Simulation summary

r2SCAN0 predicts that Li substituting for Ge in thortveitite-type Sc2Ge2O7 (C2/m) (12.5% Li) has a calculated width of the largest electronic gap close to EF of 2.962 eV, a calculated energy of the lowest unoccupied state relative to the highest occupied state of 2.851 eV, a net μ_spin per cell of 3 μ_B and a largest local spin magnetic moment μ_spin of 0.705 μ_B.
LDA gives a neutral phosphorus interstitial in Ga5AlP4As2 (Cm) (supercell of 36 atoms) a calculated width of the largest electronic gap close to EF of 0.556 eV and a calculated energy of the lowest unoccupied state relative to the highest occupied state of 0.000 eV.
HSE06 gives a selenium substitutional on chlorine in elpasolite Cs2NaUCl6 (Se doping level: 16.7%) (remark: doubtful) a calculated width of the largest electronic gap close to EF of 3.026 eV.
HSE06 predicts that a gallium substitutional on zinc in ZnTe (Ga doping level: 12.5%) has a calculated width of the largest electronic gap close to EF of 0.907 eV and a calculated energy of the lowest unoccupied state relative to the highest occupied state of 0.000 eV. In experiments on undoped ZnTe (sphalerite, F-43m), the band gap is 2.2 eV.
HSE06 predicts that K2NaTa3O9 (P-3m1) has a calculated width of the largest electronic gap close to EF of 3.632 eV and a calculated energy of the lowest unoccupied state relative to the highest occupied state of 3.632 eV.
PBEsol gives Ga substituting for Sn in K2SrSnBr6 (R3) (1 in 4) (remark: doubtful: the moment doesn't fit the electron count, so bands are partly filled on this k-mesh) a calculated width of the largest electronic gap close to EF of 2.149 eV and a calculated energy of the lowest unoccupied state relative to the highest occupied state of 0.000 eV.
rVV10 gives YInSe3 (P3m1) a calculated width of the largest electronic gap close to EF of 0.589 eV and a calculated energy of the lowest unoccupied state relative to the highest occupied state of 0.589 eV.
PBEsol predicts that ScIn5N6 (P31m) has a calculated width of the largest electronic gap close to EF of 0.668 eV and a calculated energy of the lowest unoccupied state relative to the highest occupied state of 0.668 eV.
DD-RSH-CAM gives Sc4In3N7 (Immm) a calculated width of the largest electronic gap close to EF of 2.878 eV and a calculated energy of the lowest unoccupied state relative to the highest occupied state of 2.878 eV.
HSE06 predicts that a zinc substitutional on gold in Cs5AuO2Se (P4/mmm) (1 of 4 replaced) has a calculated width of the largest electronic gap close to EF of 1.725 eV and a largest local spin magnetic moment μ_spin of 0.020 μ_B.
LDA gives ScInZnSe3 (Cmcm) a calculated width of the largest electronic gap close to EF of 0.941 eV and a calculated energy of the lowest unoccupied state relative to the highest occupied state of 0.941 eV.
DD-r2SCANH gives Cs2LiPO4 (Cmc21) a calculated width of the largest electronic gap close to EF of 8.544 eV and a calculated energy of the lowest unoccupied state relative to the highest occupied state of 8.544 eV.